DFT results

compound & symmetry & method & result \\
\hline
Mn6P2Se3 & R3m & DFT-r2SCAN & ΔHf -0.7 eV per atom \\
thortveitite-type Mg2P2O7 & - & DFT-HSE06 & magnetization M 0.0 μB per atom \\
EuCoC2 & Amm2 & DFT-r2SCAN & computed band gap Eg 0.0 eV \\
B2O2NH & P21 & DFT-HSE06 & mean atomic volume 6 Å³ per atom \\
ZrIrBe4 & F-43m & DFT-r2SCAN & mean atomic volume 11 Å³ per atom \\
Zn2TlSb2 & I4/mmm & DFT-r2SCAN & theoretical density 7.25 g/cc; energy relative to competing phases 34 meV atom⁻¹; cohesive energy (E_coh) 2.07 eV per atom; total density of states (TDOS) at EF 0.25 per eV per atom \\
Ni2O3 & Ia-3 & r²SCAN+U & largest site-resolved magnetic moment 1.19 μ_B; spontaneous magnetization 0.49 T; absolute value of the spin polarization at EF 100 %; FM stabilisation energy against the most favourable competing order 27.6 meV per magnetic atom \\
MnFeIr4 & P4/mmm & DFT-r2SCAN & ΔHf -0.2 eV per atom \\